Calculated properties

[HSE06-D3(BJ)//r²SCAN+rVV10] amorphous MoO3 with 4.1 OH per nm² (a model of molybdenum's native oxide), carrying the product of O-H* + Ru(dmpd)2 → O-Ru(dmpd)* + Hdmpd, reaction Ru(dmpd)* + H2 → RuH(dmpd)* + H* (with that H on an atom that held the fragment), surface cell area 1.46 nm² (remark: not checked against measurements; one patch of a glass that a learned potential made; the precursor's own reaction is doubtful): final-state energy with products adsorbed, relative to reactants at infinite separation = -0.97 eV
[optB88-vdW//r²SCAN+rVV10] bare TiN(100) slab, reaction C2F3O2* → C2F3O* + O* at a full inhibitor layer of CF3COOH (bound by CF3COOH → C2O2F3* + ½ H2; 5.6 per nm²), surface cell area 1.78 nm² (remark: r2SCAN+rVV10 missed its lab check on layers' densities and losses; the products may lie far above their lowest places): ΔE_rxn to the adsorbed products = 2.34 eV
[ωB97M-V//r²SCAN+rVV10] Si(100)-2×1 fully covered by H–Si–Si–NH2 dimers with the same orientation along the row, reaction Ru(tmm)(CO)3 → Ru(tmm)(CO)2* + CO (Ru(tmm)(CO)3 = tricarbonyl(trimethylenemethane)ruthenium), surface cell area 1.18 nm² (remark: not checked against measurements): final-state energy with products adsorbed, relative to reactants at infinite separation = 0.16 eV, reaction energy from the separated reactants to the separated products = 0.35 eV, byproduct desorption energy, E_des = 0.20 eV
[r²SCAN+rVV10] bare W(110), reaction SiH3(NSi2H6) → SiH3(NSi2H6)* (between the inhibitors) at a full inhibitor layer of aniline (bound by aniline → C6H6N* + ½ H2; 2.7 per nm²), 1.48 nm² cell (remark: not checked against measurements; the inhibitors move aside, over an unknown barrier): final-state energy with products adsorbed, relative to reactants at infinite separation = -2.38 eV
[r²SCAN+rVV10] hydroxylated m-HfO2(-111) (2.3 terminal OH/nm², 2.3 bridging OH/nm²), reaction Ru(tmm)(CO)3 → RuC7H6O3* (in which the surface's O-H bond parts; Ru(tmm)(CO)3 = tricarbonyl(trimethylenemethane)ruthenium), surface cell area 1.31 nm² (remark: not checked against measurements): final-state energy with products adsorbed, relative to reactants at infinite separation = -1.07 eV
[ωB97M-V//r²SCAN+rVV10] amorphous SiO2 after drying, with exposed, strained Si and a free OH coverage of 1.4 per nm², reaction O-H* + Hf(MeCp)2Me(OMe) → O-Hf(MeCp)2Me* + MeOH (Hf(MeCp)2Me(OMe) = methoxo(methyl)bis(methylcyclopentadienyl)hafnium), surface cell area 1.45 nm² (remark: not checked against measurements; one patch of a glass that a learned potential made; the slab has a lower form): reaction energy from the separated reactants to the separated products = -1.03 eV
[optB88-vdW//r²SCAN+rVV10] clean (0001) surface of ruthenium, reaction TiBr4 → TiBr3* + Br* at a full inhibitor layer of aniline (bound by aniline → C6H6N* + ½ H2; 1.9 per nm²), surface cell area 1.57 nm² (remark: not checked against measurements): final-state energy with products adsorbed, relative to reactants at infinite separation = -3.43 eV
[rev-vdW-DF2//r²SCAN+rVV10] clean (111) surface of rhodium, reaction Hf(NMe2)4 → Hf(NMe2)3* + NMe2* (Hf(NMe2)4 = tetrakis(dimethylamido)hafnium), surface cell area 0.99 nm² (remark: not checked against measurements; its electronic state is in doubt; r2SCAN+rVV10's magnetism here may be an artefact): final-state energy with products adsorbed, relative to reactants at infinite separation = -2.60 eV
[ωB97M-V//r²SCAN+rVV10] amorphous Al2O3 with 7.2 OH per nm², carrying the product of O-H* + CoCp2 → O-Co(C5H5)* + CpH, reaction Co(C5H5)* + H2 → CoH(C5H5)* + H* (with that H on an atom that held the fragment), 1.11 nm² cell (remark: not checked against measurements; its electronic state is in doubt; one patch of a glass that a learned potential made; the precursor's own reaction is doubtful; the product is barely a minimum; the reference surface isn't in its lowest form; the slab has a lower form): final-state energy with products adsorbed, relative to reactants at infinite separation = 0.35 eV
[RPBE//r²SCAN+rVV10] bare Cu(111), reaction Al(iBu)3 → Al(iBu)2* + iBu* (Al(iBu)3 = triisobutylaluminium), 1.48 nm² cell (remark: not checked against measurements): final-state energy with products adsorbed, relative to reactants at infinite separation = 0.96 eV
[RPBE//r²SCAN+rVV10] bare NiSi(010), in the setting Pnma, whose b is the shortest axis, reaction Hf(NEtMe)4 → Hf(NEtMe)3* + NEtMe* (with further changes of bonds; Hf(NEtMe)4 = tetrakis(ethylmethylamido)hafnium), 2.26 nm² cell (remark: not checked against measurements; other bonds change too; the slab has a lower form): ΔE, separated reactants → adsorbed products, annealed surface = 1.60 eV
[RPBE//r²SCAN+rVV10] distorted bare cubic TaN(100) surface, reaction hexyne → C6H10* (in which its C bonds to the surface's N; hexyne = 3-hexyne), surface cell area 1.54 nm² (remark: not checked against measurements; a structure isn't fully relaxed; its electronic state is in doubt; the ideal slab's distortion is peculiar to this cell): ΔE, separated reactants → adsorbed products, annealed surface = -0.37 eV
[optB88-vdW//r²SCAN+rVV10] clean (110) surface of molybdenum, reaction MoF6 → MoF5* + F* at a full inhibitor layer of butanethiol (bound by BuSH → C4H9S* + ½ H2; 5.9 per nm²), surface cell area 1.54 nm² (remark: not checked against measurements; the inhibitors move aside, over an unknown barrier): final-state energy with products adsorbed, relative to reactants at infinite separation = -0.84 eV
[ωB97M-V//r²SCAN+rVV10] Si-H/NH-terminated β-Si3N4(0001) (6.0 and 6.0 nm⁻², respectively), reaction N-H* + HfCp(NMe2)3 → N-Hf(C5H5)(NMe2)2* + HNMe2 (HfCp(NMe2)3 = (cyclopentadienyl)tris(dimethylamido)hafnium), surface cell area 1.50 nm² (remark: not checked against measurements): reaction energy from the separated reactants to the separated products = -0.20 eV
[RPBE//r²SCAN+rVV10] bare β-Mo2N(001), reaction MoCl5 → MoCl4* + Cl*, 1.44 nm² cell (remark: not checked against measurements; its electronic state is in doubt; r2SCAN+rVV10's magnetism here may be an artefact; the slab has a lower form): ΔE, separated reactants → adsorbed products, annealed surface = -4.62 eV
[rev-vdW-DF2//r²SCAN+rVV10] clean (111) surface of platinum, reaction C4H10O3P* → C4H9O3P + H* at a full inhibitor layer of butylphosphonic acid (bound by BuPO3H2 → PC4H10O3* + ½ H2; 4.8 per nm²), surface cell area 1.67 nm² (remark: r2SCAN+rVV10 missed its lab check on layers' densities and losses; other bonds change too; the reference surface relaxed to a lower form): ΔE_rxn to the separated products = 2.91 eV, byproduct desorption energy, E_des = 2.35 eV
[HSE06-D3(BJ)//r²SCAN+rVV10] Si0.5Ge0.5(100) whose mixed Si-Ge dimers bear OH on Si and H on Ge, on alternating sides of the row, reaction Ge-H* + MoCl5 → Ge-MoCl4* + HCl at a full inhibitor layer of (dimethylamino)trimethylsilane (bound by SiMe3(NMe2) + H* → SiC3H9* + C2H7N; 3.3 per nm²), less one molecule per cell,, surface cell area 1.22 nm² (remark: not checked against measurements; one random arrangement of the alloy): reaction energy from the separated reactants to the separated products = -0.47 eV
[rev-vdW-DF2//r²SCAN+rVV10] hydroxylated (0001) surface of wurtzite ZnO with 5.6 bridging OH groups per nm², reaction [C6H6N]* + MoCl5 → Cl* + [C6H6N]MoCl4 at a full inhibitor layer of aniline (bound by aniline + OH* → C6H6N* + H2O; 4.9 per nm²), less one molecule per cell,, surface cell area 1.44 nm² (remark: not checked against measurements; other bonds change too; the polar slab has an unscreened field; the reference layer relaxed to a lower form): reaction energy from the separated reactants to the separated products = -0.37 eV